First-principles data

According to r2SCAN+SOC, Ga2ZnRuSc4(10-10) surface [R-3m, no. 166] (6.7 Å thin film) has a density of states within about 0.2 eV of the Fermi level of 0.610 states/eV per atom.
According to DFT-PBEsol, Fe3Si4 [C2/m, no. 12] has a density of states within about 0.2 eV of the Fermi level of 0.836 states/eV per atom, a spin polarisation near the Fermi level of 0.58 % and a largest spin moment on one atom of 0.349 μB.